Calculated properties

[SevenNet-0 (machine-learned potential)] Mg4InGaSb2N8 [Pm]: elastic Debye temperature = 478.2 K
[GGA-PBEsol] Hf2O [P-3m1, No. 164]: elastic Debye temperature = 379.8 K
[r²SCAN] delta′-NbN, at 2.5 GPa: elastic Debye temperature = 767.5 K; vs measured: NbN (phase not stated) at ambient pressure: Debye temperature 309 K
[GGA-PBEsol] Ga5As4Sb [I-4]: elastic Debye temperature = 314.1 K
[HSE06] ZrIn2Al [I4/mmm]: elastic Debye temperature = 371.6 K
[GGA-PBEsol] WAgPtNi [I-4m2]: elastic Debye temperature = 302.4 K
[HSE06] PdPt2Y [P4/mmm, No. 123]: elastic Debye temperature = 293.2 K
[GGA-PBEsol] SrBa2O3 [P-3m1, No. 164]: elastic Debye temperature = 332.9 K
[GGA-PBEsol] Ti6Ta3ZrHf2 [Cmmm, No. 65]: elastic Debye temperature = 228.5 K
[HSE06] In4LaCa [Imm2, No. 44]: elastic Debye temperature = 223.8 K
[HISS] Ir2HfLa [P4/mmm, No. 123]: elastic Debye temperature = 271.6 K
[GGA-PBEsol] Al9Nb2Ti [Fmmm, No. 69]: elastic Debye temperature = 652.5 K
[SevenNet-0 (machine-learned potential)] CoCu2SiSe4 [Fmm2, No. 42]: elastic Debye temperature = 226.4 K
[GGA-PBEsol] ZrYP2 [P4/mmm, No. 123]: elastic Debye temperature = 466.3 K
[GGA-PBEsol] ordered Mg0.2Cd0.8Se [I-4m2, No. 119]: elastic Debye temperature = 190.0 K
[GFN1-xTB (tight binding)] In3GaAlP5 [Cm]: elastic Debye temperature = 317.9 K
[GGA-PBEsol] B3AlP2As2 [R3m]: elastic Debye temperature = 526.0 K
[GGA-PBEsol] Hf2Pt2ZnHg [C2/m]: elastic Debye temperature = 253.3 K
[GGA-PBEsol] Na2Li2CaP2 [R-3m]: elastic Debye temperature = 465.8 K
[GGA-PBEsol] HgNa2SiSe4 [I-42m, No. 121]: elastic Debye temperature = 176.9 K
[GGA-PBEsol] ordered Na0.6Li0.4I [Imm2, No. 44]: elastic Debye temperature = 131.0 K
[MACE-MPA-0 (machine-learned potential)] ordered Sn0.2Ge0.7Si0.1 [Cm, No. 8]: elastic Debye temperature = 274.5 K
[GGA-PBEsol] AgRuNb2 [P4/mmm, No. 123]: elastic Debye temperature = 372.3 K
[GGA-PBEsol] NiMoNbTa [F-43m, No. 216]: elastic Debye temperature = 324.5 K
[GGA-PBEsol] SnMgLi2Se4 [I-4, No. 82]: elastic Debye temperature = 200.1 K
[SevenNet-l3i5 (machine-learned potential)] RbNa2AgSO [Pmn21]: elastic Debye temperature = 209.9 K
[GGA-PBEsol] Nb5W [C2/m]: elastic Debye temperature = 240.1 K
[r²SCAN] CaSb2HfO6 [R3, No. 146] (remark: doubtful): elastic Debye temperature = 278.0 K
[Stillinger-Weber (force field)] Cd5ZnS4Te2 [Cm]: elastic Debye temperature = 279.2 K
[GGA-PBEsol] CsRb3Se2 [P-4m2]: elastic Debye temperature = 128.3 K
[GGA-PBEsol] ordered Hf0.5Zr0.5B2 [Pmma, No. 51], 2 + 2 superlattice: elastic Debye temperature = 813.8 K
[HSE06] HfScP2 [P4/mmm, No. 123]: elastic Debye temperature = 459.4 K